First-principles data

Calculations on Si substituting for Hf at a (011)-oriented head-to-tail 90° domain wall in ferroelectric orthorhombic HfO2 (Pca21) (b–c twin boundary via (a,c,b), defect with q = 0 at (0.5, 0.5, 0) in nonpolar parent coordinates, areal defect density 1/(74 Å²), boundary migrates with O remaining in the same cation tetrahedron) with PBEsol on r2SCAN+rVV10 geometries (remark: not checked against measurements; the wall slides freely from some places; only estimated from the clean wall's barrier) yield a maximum cumulative energy rise as the domain wall passes the defect, easier direction of 0.816 eV and an overall migration barrier of the domain wall past the defect in the harder direction of 0.837 eV. Calculations on a C atom (bonded to H, 2 C and Ru; one of 7 alike) of intact adsorbed Ru(EtCp)2 on bare monoclinic-phase HfO2 (-111) substrate (θ = 0.76 nm⁻²) with r2SCAN on r2SCAN+rVV10 geometries yield a ground-state q_Bader(C) of -0.14 e, a final-state Bader charge of C, including the core-hole charge of -1.23 e, an increase in the adsorbate's Bader electron population with the core hole (an overestimate of the charge transfer) of 0.10 and a spread of the C 1s initial-state shifts across like atoms (highest minus lowest) of 0.27 eV. With LDA on rescaled PBEsol geometries, we obtain for the step along [1-10] on the (110) surface of Cu (Fm-3m) (unreconstructed, one layer high, from the vicinal (3 3 -1) surface with terraces 5.3 Å wide) (remark: such dipoles came out smaller than the few measured ones) a dipole moment per step-edge period μ_step (positive for a work function decrease) of -0.030 D. With r2SCAN+rVV10, we obtain for a ferroelectric Pca2_1 Hf0.5Zr0.5O2(001) film sandwiched between Mo(110) electrodes under short-circuit conditions (4 cation layers, ordered cation arrangement, mismatch taken up by straining the bcc Mo, abrupt interfaces, no domain walls, P = 0 taken at cubic fluorite) (remark: not checked against measurements) an average out-of-plane polar cation–anion displacement in the bulk of 0.29 Å. With HISS, we obtain for an O_3≡Si• defect near the SiO2/Si(001) interface (model 2) (2.6 Å from interface 1 on the amorphous SiO2 side) (remark: one site in one model; shallow levels aren't counted; its depth differs with its charge) an energetically favored charge state with EF at the VBM of silicon of 1 e and a most stable charge state for a Fermi level at the Si conduction-band edge of 0.00 e. Calculations on a Si atom (in ClH2Si; bonded to 2 H and Cl, and to Ti of the surface) of reacted SiH2Cl2 (split into ClH2Si (on Ti) and Cl (on Ti)) on bare TiN(100) (coverage 0.86 per nm²) with r2SCAN on r2SCAN+rVV10 geometries (remark: other products may be lower) yield a ground-state q_Bader(Si) of 1.51 e, a final-state Bader charge of Si, including the core-hole charge of 0.95 e and an increase in the adsorbate's Bader electron population with the core hole (an overestimate of the charge transfer) of 0.71. Calculations on a gold-for-germanium substitution in zinc-blende Ge0.5Si0.5 (No. 216) (ordered structure, -1 charge state, electron-phonon scattering neglected) with HSE06 (partly with r2SCAN force constants) + T-matrix and Boltzmann transport (remark: the same calculation in r2SCAN missed its lab check on dopants that give free carriers; rough, as it's largely extrapolated to long waves; rough, as its electronic state depends on the k-points; the real, disordered material conducts heat much less well; the force constants are rough) yield a kL (300 K, defect conc. 1e21 cm⁻³) of 8.42 W m⁻¹ K⁻¹. With r2SCAN+rVV10//rev-vdW-DF2, we obtain for the reaction MoOF* → MoO* + F* on Mo(111) (remark: this method puts whole depositions too far uphill) a reaction energy for separately adsorbed reactants and products of 0.40 eV. Calculations on an isolated system of one neutral aluminum atom and one neutral gold atom (lowest of the calculated electronic states) with scalar-relativistic r2SCAN yield an E(next) − E(lowest) for the electron configurations found at R = 1.5 Å of 0.90 eV. With ωB97M-V//r2SCAN+rVV10, we obtain for the reaction Zn* + 2 F* + 2 NMe3(g) → Zn vacancy + ZnF2(NMe3)2(g) at a top Zn atom (originally bonded to 4 F and 1 O) on fluorinated w-ZnO(10-10) (11.9 F/nm²) (cell area 1.34 nm²) (remark: not checked against measurements; the surface is metastable, as it has a lower form) an energy change of the overall reaction per etched atom of 0.55 eV. With PBEsol on r2SCAN+rVV10 geometries, we obtain for CaTiO3 perovskite with 2 Nb on Ti sites and 1 calcium vacancy per 8 f.u. (stress-free P1 cell, most stable ordering found, pseudocubic frame with a ≤ b ≤ c) (remark: not checked against measurements) a mean Born dynamical charge of titanium in the a direction of 6.90 e, an average Born effective charge of Ti along the b axis of 6.62 e, a mean titanium Born dynamical charge along c of 6.71 e, a mean Born dynamical charge of oxygen in the a direction of -3.09 e, an average Born effective charge of O along the b axis of -3.00 e and a mean oxygen Born dynamical charge along c of -3.02 e. With PBE0-D3(BJ)//ωB97X-D3(BJ), we obtain for the gas-phase EI fragmentation pathway W(CF3)F5 + e⁻ → W(CF3)F4 + F⁺ + 2e⁻ (remark: not checked against measurements) an Eth (thermochemical, 0 K) of 21.76 eV. With PBE0-D3(BJ), we obtain for gaseous BF3(NMe3) a B-F bond length (central atom to ligand) of 1.374 Å, a B-N bond length (central atom to ligand) of 1.667 Å, a central B atomic charge from intrinsic atomic orbitals of 0.86 e and a net atomic charge of the central boron atom by Bader partitioning of 2.44 e. With PBEsol + Boltzmann transport with a constant relaxation time, we obtain for BaPb3-type yttrium trialuminide (cell and coordinates from the r²SCAN meta-GGA) (remark: the same calculation in r2SCAN missed its lab check on Hall coefficients for a constant mean free path; the mean Hall coefficient's sign depends on the scattering that is assumed) an ordinary Hall coefficient for B ∥ a and ωcτ ≪ 1 at 295 K (RH < 0 for electrons) of -0.516 ×10⁻¹⁰ m³/C, an ordinary Hall coefficient R0 in the low-field limit (T = 295 K, H ∥ c, negative for electrons) of -7.84 ×10⁻¹⁰ m³/C and an orientation-averaged normal Hall coefficient at 295 K (low field, negative for n-type conduction) of -2.96 ×10⁻¹⁰ m³/C. Calculations on the gas-phase dissociative ionization e⁻ + MgCl(NMe2) → MgCl⁺ + NMe2 + 2 e⁻ with B2GP-PLYP-D3(BJ)//ωB97X-D3(BJ) (remark: not checked against measurements) yield an Eth (thermochemical, 0 K) of 10.58 eV. Calculations on gaseous SiCl2(NH3) (name: amminedichlorosilicon) with ωB97X-D3(BJ) yield a distance from central Si to ligand Cl of 2.138 Å, a Si–N separation of 2.035 Å, a θ(Cl–Si–Cl) of 100 degrees and a bond angle ∠(Cl–Si–N) of 88 degrees. Calculations on the first transition state in the aqueous oxidation of the Si-H bond of SiH(SiH3)2-H (a cluster model of silicon) by H2O2 with NH3 (3 further explicit waters, etchant at 1 mol/L, its parts already together, multistep oxidation; at this point: Si-O forms) with B3LYP-D4/C-PCM yield a distance between the central Si and the leaving H of 1.487 Å, a modulus of the imaginary frequency ωi of 75 cm⁻¹, a silicon–oxygen separation along the forming bond of 2.225 Å and an attack angle relative to the bond to the leaving group of 82 degrees. With ωB97M-V//PBE0-D3(BJ), we obtain for the gas-phase reaction SrCp2 + HF → SrCpF + CpH (remark: not checked against measurements) a reaction enthalpy at 298 K of 0.9 kJ/mol, a Gibbs free energy of reaction at 298 K and 1 bar of -6 kJ/mol, a Gibbs free energy of reaction at 500 K and 1 bar of -10 kJ/mol and a Gibbs free energy of reaction at 700 K and 1 bar of -15 kJ/mol. With PBE0-D3(BJ), we obtain for gaseous [AlMe2(OEt)]2 a molecular dipole moment of 0.20 D, an E_HOMO of -6.97 eV, a calculated HOMO-LUMO energy gap of 6.63 eV, a zero-point correction of 751.3 kJ/mol, a S° at T = 298 K of 611 J/(mol K) and a harmonic vibrational frequency of the most intense IR band of 717 cm⁻¹. With r2SCAN-D4/SMD//B3LYP-D4, we obtain for the aqueous cleavage of the Si-Si bond of Si(OH)3-SiH3 (a cluster model of silicon) by HCl (3 further explicit waters, etchant at 1 mol/L, its parts already together, direct path with no adduct) (remark: this method missed its lab check) a ΔG‡ at 25 °C (maximum rise in G from the reactants or any prior minimum) of 125.2 kJ/mol and a log₁₀(k_TST/s⁻¹) per bond (25 °C, [preassociated etchant] = 1 M) of -9.1. Calculations on a Zn atom (bonded to 4 O at 1.94 to 2.06 Å; 2.3 Å from the defect's centre; 7.0 Å into the amorphous InGaZnO4 from the interface) at an O vacancy (charge 0; 6.4 Å into the amorphous InGaZnO4 from the interface) in a stack of amorphous Al2O3 on amorphous InGaZnO4 with HSE06 ΔSCF (remark: atoms' shifts narrowly missed their lab check; one small model of the interface) yield an EB − ⟨EB⟩ for Zn 2p (average taken inside the amorphous InGaZnO4 without the defect) of 0.01 eV. With r²SCAN, we obtain for an O atom (bonded to 2 In and 2 Ga; 3.08 Å from the defect) at interstitial H (charge +1; as a hydroxyl; nearest metals Zn at 2.2 Å, In at 2.6 Å, Ga at 2.7 Å, In at 2.8 Å and Ga at 2.9 Å) in amorphous-phase InGaZnO4 (remark: not checked against measurements; a learned potential made the glass; without the cell's charged background, about 0.2 eV higher per unit of positive charge; with the core hole its sign may differ) an initial-state O 1s core-level shift (CLS) from the mean O binding energy in the defect-free film of -0.02 eV and an O 1s binding energy shift in the initial-state approximation, relative to the same atom without the defect of 0.08 eV. With CCSD(T)//ωB97X-D3(BJ), we obtain for the WOF + O⁻ channel of DEA to gaseous WO2F (remark: not checked against measurements; some of this molecule's thresholds have a large triples correction) an Eth (thermochemical, 0 K) of 5.74 eV. With ωB97M-V/SMD//B3LYP-D4 with no outer waters, we obtain for aqueous [Ni(C7H5O2)(H2O)5]⁺ (octahedral, triplet, ligand bound by 1 carboxyl O; ligand, in any protonation state: benzoate) an E_HOMO of -9.500 eV, a lowest virtual orbital energy εL (possibly a diffuse state) of 0.472 eV, a solvation energy ΔE_solv in implicit solvent of -347.4 kJ/mol and a dipole moment in the center-of-mass frame of 18.36 D.